Calculations on a stack of MoS2, MoS2 and WS2 (bottom to top) in AbA BcB CaC stacking (anion positions in capital letters, lowest plane first, strained to remove the lattice mismatch) with optB86b-vdW (remark: not checked against measurements) yield a lattice const. of 3.164 Å, a binding energy per interface between layers of 25.13 meV/Å^2, a change in electrostatic potential from the bottom vacuum to the top vacuum of -82.2 mV and an out-of-plane dipole moment per unit area P_2D (positive upward) of -0.728 pC/m.